{"formula": "the reaction HI* → H* + I* on Ru(0001) precovered with 3.1 Me-amd per nm²", "case": "1.59 nm² cell, Me-amd: N,N'-dimethylacetamidinate", "xc": "r2SCAN+rVV10//rev-vdW-DF2", "remark": "the same calculation in rev-vdW-DF2 missed its lab check on clean surfaces' barriers; any barrier to entering the layer is left out; the saddle is mainly another motion than the bond's breaking", "apparent activation energy relative to the gas-phase reactant [eV]": -0.29}
{"formula": "MoO₂Cl₂(ads) → MoO₂Cl(ads) + Cl(ads) on Mo(321) at a NH precoverage of 12.6 nm⁻²", "case": "in-plane cell area 1.11 nm²", "xc": "rev-vdW-DF2", "remark": "this method missed its lab check on clean surfaces' barriers; the saddle has no imaginary mode on a rigid slab", "apparent activation energy relative to the gas-phase reactant [eV]": -3.43}
{"formula": "reaction Ir(C2H4)2(acac)* → Ir(C2H4)(acac)* + C2H4* on Ir(111) precovered with 5.0 C2H5 per nm²", "case": "1.61 nm² cell, acac: acetylacetonate", "xc": "r2SCAN+rVV10//rev-vdW-DF2", "remark": "the same calculation in rev-vdW-DF2 missed its lab check on clean surfaces' barriers; any barrier to entering the layer is left out; DFT didn't follow the whole path", "apparent activation energy relative to the gas-phase reactant [eV]": 0.89}
{"formula": "reaction Rh(EtCp)(cod)* → Rh(cyclo[C(CHCH3)CHCHCHCH])(cod)* + H* on Rh(211) precovered with 7.9 NH per nm²", "case": "1.78 nm² cell, cod: 1,5-cyclooctadiene", "xc": "RPBE//rev-vdW-DF2", "remark": "any barrier to entering the layer is left out", "apparent activation energy relative to the gas-phase reactant [eV]": 1.20}
{"formula": "reaction [CH3][N]1[SiH]2[N]([CH3])[C]12[CH3]* → cyclo[C(CH3)(NCH3)N(CH3)SiH]* on Ni/Si-terminated NiSi(010) (axes b < a < c)", "xc": "RPBE//rev-vdW-DF2", "remark": "it probably has a faster way to split; further bonds break past the saddle; the top lies below the separated reactants or products", "apparent activation energy relative to the gas-phase reactant [eV]": -1.19}